Q: What does hybrid DFT (HSE06) give for Ca₂TiO₄(010) surface (Pnma) (terminated by a half-occupied layer of Ca, with O beneath, from the bulk band edges)?
A: The electron affinity is 0.67 eV.